First-principles data

When TiCu₂Se₂Te in Imm2 (+3% (001) biaxial strain, out-of-plane dimension fixed) is calculated with LDA, the hole effective mass m_h* harmonically averaged over directions is 0.618 m₀.

When NbTlAg₂O₄ in I4̄2m is calculated with PBEsol, the hole effective mass m_h* harmonically averaged over directions is 1.558 m₀.

We ran rVV10 on hexaiodobenzene (C₆I₆) (under biaxial strain of -1.5% in the (001) plane) and found that its hole effective mass m_h* harmonically averaged over directions is 1.099 m₀, its strain-induced change in total energy is 1.369 meV atom⁻¹ and its direction-averaged in-plane stress σ_ip (positive for tension) is -0.614 GPa.

We ran MS1 on FeNaF₆ in R3̄ and found that its hole effective mass m_h* harmonically averaged over directions is 4.057 m₀ and its highest spin moment of any atom is 2.359 μB.